Simulation summary

H-Si(110) surface with each top Si atom singly terminated, etch step (*Si)(*SiH)2SiH + HCl(g) → (*SiH)2SiHCl + *SiH (HCl breaking the Si-Si back bond), 1.25 nm² cell by HSE06-D3(BJ)//r2SCAN+rVV10 with a ωB97M-V cluster correction (remark: not checked against measurements) => initial-state adsorption energy Ead (negative for binding) -0.14 eV, relative energy of the product (separated reactants = 0) -0.45 eV
α-cristobalite SiO₂(101) with 4.9 single Si-OH groups per nm², reaction Y-O-H* + Hf(NMe2)4 → Y-O-Hf(NMe2)3* + HNMe2 (next cycle's ligand exchange; following O-H* + YCp3 → O-Y(C5H5)2* + CpH and then O-Y(C5H5)2* + H2O → O-Y(C5H5)(OH)* + CpH and then O-Y(C5H5)(OH)* + H2O → O-Y(OH)2* + CpH; the grafted Y is bonded to three O and one OH of the surface), 1.63 nm² cell by rev-vdW-DF2//r2SCAN+rVV10 (remark: not checked against measurements; a surface group had already gained or lost an atom, unlike in the equation; the reference surface relaxed to a lower form; the starting fragment isn't quite the equation's) => pre-reaction adsorption energy, negative when bound -1.43 eV, energy of the adsorbed products relative to the separated reactants, before desorption -2.15 eV